DFT-r2SCAN gives CsLi3Te2 [C2/m] a density of 3.70 g/cm3, a formation energy ΔE_cp relative to the most competing phases of 17 meV atom⁻¹ and an energy of cohesion of 2.87 eV per atom. r2SCAN+rVV10 predicts that GaGeSe [R-3m] has a density of 5.09 g/cm3, a formation energy ΔE_cp relative to the most competing phases of 8 meV atom⁻¹ and an energy of cohesion of 3.71 eV per atom. DFT-r2SCAN predicts that HfPtAl [P-62m] has a density of 12.80 g/cm3, a formation energy ΔE_cp relative to the most competing phases of 7 meV atom⁻¹, an energy of cohesion of 6.35 eV per atom and a DOS at E_F of 0.65 per eV per atom. DFT-r2SCAN predicts that TaPaO5 [Pbcm] has a density of 8.15 g/cm3, a formation energy ΔE_cp relative to the most competing phases of 16 meV atom⁻¹ and an energy of cohesion of 7.55 eV per atom. optB86b-vdW gives SbS [P-3m1] a density of 5.02 g/cm3, a formation energy ΔE_cp relative to the most competing phases of 53 meV atom⁻¹ and a DOS at E_F of 0.07 per eV per atom. r2SCAN+U predicts that Mn3NiY4O12 [P-1] has a density of 5.77 g/cm3 and a formation energy ΔE_cp relative to the most competing phases of 8 meV atom⁻¹. vdW-DF-cx gives TaTiSe [P4/nmm] a density of 9.51 g/cm3, a formation energy ΔE_cp relative to the most competing phases of 42 meV atom⁻¹ and a DOS at E_F of 0.58 per eV per atom. DFT-r2SCAN gives Hf3Pb4TeO13 [R3m] a density of 9.22 g/cm3, a formation energy ΔE_cp relative to the most competing phases of -11 meV atom⁻¹ and an energy of cohesion of 5.68 eV per atom. r2SCAN+U predicts that Cd(VO)2(PO4)2 [Fdd2] has a density of 4.41 g/cm3 and a formation energy ΔE_cp relative to the most competing phases of -12 meV atom⁻¹. DFT-r2SCAN gives Fe5GaAl2 [I4/mmm] a density of 6.67 g/cm3, an energy of cohesion of 4.28 eV per atom and a DOS at E_F of 0.70 per eV per atom. r2SCAN+rVV10 predicts that InSiTe3 [R-3] has a density of 5.58 g/cm3, a formation energy ΔE_cp relative to the most competing phases of -39 meV atom⁻¹ and an energy of cohesion of 3.29 eV per atom. DFT-r2SCAN gives Au2PtLu [Pmmn] a density of 17.39 g/cm3, a formation energy ΔE_cp relative to the most competing phases of 30 meV atom⁻¹, an energy of cohesion of 5.02 eV per atom and a DOS at E_F of 0.29 per eV per atom. r2SCAN+rVV10 gives KAu4Ga4 [P42/nmc] a density of 10.06 g/cm3, an energy of cohesion of 3.38 eV per atom and a DOS at E_F of 0.36 per eV per atom. DFT-r2SCAN gives MoV3O6 [R3] a density of 5.56 g/cm3, a formation energy ΔE_cp relative to the most competing phases of 34 meV atom⁻¹ and an energy of cohesion of 6.09 eV per atom. DFT-r2SCAN predicts that Ca3Ni4Si4 [I-43m] has a density of 4.25 g/cm3, a formation energy ΔE_cp relative to the most competing phases of 6 meV atom⁻¹, an energy of cohesion of 4.57 eV per atom and a DOS at E_F of 0.60 per eV per atom. DFT-r2SCAN predicts that CoAs2 [P2_1/c] has a density of 7.54 g/cm3, a formation energy ΔE_cp relative to the most competing phases of -24 meV atom⁻¹ and an energy of cohesion of 3.77 eV per atom. Measurements on it find a density of 7.4 g/cm³.